We ran rVV10 on AsBr4Cd4Sb3 [Cm, No. 8] and found that its formation enthalpy is -0.5 eV atom⁻¹.
We ran r²SCAN on C4MoNb2V [R3m, No. 160] and found that its formation enthalpy is -0.4 eV atom⁻¹.
We ran HSE06 on Al3InP3Sb [Amm2, No. 38] and found that its formation enthalpy is -0.4 eV atom⁻¹.
When Rb4PbP2 [R-3m] is calculated with LDA, the formation enthalpy is -0.2 eV atom⁻¹.
When BTi [I41/amd, No. 141] is calculated with rSCAN (remark: doubtful: it includes the strain energy of another functional's geometry), the formation enthalpy is -0.9 eV atom⁻¹. Experiment gives BTi (Pnma) a formation enthalpy of -160.25 kJ/mol (298 K).
We ran HSE06 on H4K4SSe2Te [Cm, No. 8] and found that its formation enthalpy is -0.7 eV atom⁻¹.
When CoPtNiSi3 [R3m] is calculated with HSE06, the formation enthalpy is -0.3 eV atom⁻¹.
We ran TPSS on BiI6In2Li [R3, No. 146] (remark: doubtful: it includes the strain energy of another functional's geometry) and found that its formation enthalpy is -0.7 eV atom⁻¹.
We ran rSCAN on C6Mo3NbTa2 [P-3m1, No. 164] and found that its formation enthalpy is -0.3 eV atom⁻¹.
When As2Ga6InSb5 [R3m, No. 160] is calculated with HSE06 (remark: doubtful: it includes the strain energy of another functional's geometry), the formation enthalpy is -0.3 eV atom⁻¹.
When As2Cd [I4122, No. 98] is calculated with r²SCAN, the formation enthalpy is -0.2 eV atom⁻¹. As measured, it has a formation enthalpy of -17.5 kJ/mol (tetragonal, 298 K).
We ran r²SCAN on Cd2Mg3ZnS6 [P1] and found that its formation enthalpy is -1.3 eV atom⁻¹.